TiN(111) with NH adsorbed at full coverage in the would-be N positions of the next layer, reaction N-H* + HfCp(NMe2)3 → N-Hf(NMe2)3* + CpH (HfCp(NMe2)3 = (cyclopentadienyl)tris(dimethylamido)hafnium), simulation cell cross-section 0.93 nm² by rev-vdW-DF2//r2SCAN+rVV10 (remark: r2SCAN+rVV10 missed its lab check on barriers; crowded by its periodic images) → activation barrier from the adsorbed state 2.10 eV, transition-state energy relative to the separated reactants 1.30 eV